Calculated properties

When SrZnAl$_{2}$Si in I4mm is calculated with r2SCAN, the phonon-limited resistivity at 300 K along the best direction in r2SCAN is 22.74 μΩ cm, the ratio of the highest to the lowest resistivity by direction in r2SCAN is 3.5, the phonon-limited resistivity at 77 K by Ziman's formula is 4.01 μΩ cm, the rise of the phonon-limited resistivity with temperature at 300 K in r2SCAN is 0.38 % per K, the Drude lifetime of the electrons at 300 K in r2SCAN is 11.1 fs and the plasma energy in r2SCAN is 3.84 eV.
We ran r2SCAN on Be$_{2}$Zn$_{2}$P$_{3}$ in R-3m and found that its phonon-limited resistivity at 300 K along the best direction in r2SCAN is 20.29 μΩ cm, its ratio of the highest to the lowest resistivity by direction in r2SCAN is 12.77, its phonon-limited resistivity at 77 K by Ziman's formula in r2SCAN is 3.35 μΩ cm, its rise of the phonon-limited resistivity with temperature at 300 K is 0.42 % per K, its Drude lifetime of the electrons at 300 K in r2SCAN is 12.3 fs and its plasma energy in r2SCAN is 3.69 eV.